Calculated properties

## alpha-aluminium oxide (space group R-3c, no. 167), interstitial N atom, in its lowest form at each charge
r²SCAN results
remark: not checked against measurements
V_rel (q = 0): 10.8 Å³

## diamond cubic Si (space group Fd-3m), vacancy of Si next to interstitial Cl, in its lowest form at each charge
HSE results
remark: the spin is unsure
V_rel (q = 0): 12.2 Å³
biaxial strain coefficient of the defect formation energy ((001) plane, tensile positive), lowest value over all orientations, charge state 0: -96 meV/%
largest (most positive or least negative) strain derivative of the formation energy among defect orientations, (001) biaxial tension, q = 0: -91 meV/%
strain derivative of the defect formation energy for uniaxial stress along [110] (tensile strain positive), charge state 0, minimum over defect orientations: -62 meV/%
dE_f/dε for uniaxial stress ∥ [110] (ε > 0 in tension, q = 0, max. over orientations): -28 meV/%

## monoclinic HfO2 (space group P21/c), Cr on Hf's site, in its lowest form at each charge
HSE results
remark: not checked against measurements
V_rel (q = 0): -4.3 Å³

## 4H-SiC (space group P63mc), Y on Si's site, in its lowest form at each charge
DD-r²SCAN results
remark: not checked against measurements
V_rel (q = 0): 14.1 Å³
dE_f/dε for biaxial strain in the (001) plane, tension positive, q = 0: -429 meV/%
strain derivative of the defect formation energy for uniaxial stress along [100] (tensile strain positive), charge state 0, minimum over defect orientations: -176 meV/%
dE_f/dε for uniaxial stress ∥ [100] (ε > 0 in tension, q = 0, max. over orientations): -161 meV/%